DFT results

| formula | case | method | remark | log10 of the net rate per site in s⁻¹, ignoring competing reactions (150 °C) | log10 of the net rate per site in s⁻¹, ignoring competing reactions (250 °C) | log10 of the net rate per site in s⁻¹, ignoring competing reactions (350 °C) | log10 of the net rate per site in s⁻¹, ignoring competing reactions (450 °C) |
|---|---|---|---|---|---|---|---|
| bare a-HfO₂ | reaction Ru(tmm)(CO)3 → Ru(tmm)(CO)2* + CO (Ru(tmm)(CO)3 = tricarbonyl(trimethylenemethane)ruthenium), 1.19 nm² cell, gas at 10 Pa | transition-state theory on optB88-vdW//r2SCAN+rVV10 | r2SCAN+rVV10 missed its lab check on sticking probabilities; one patch of a glass that a learned potential made; the adsorbed molecule has a nearly broken bond | -3.1 | -2.7 | -2.4 | -2.2 |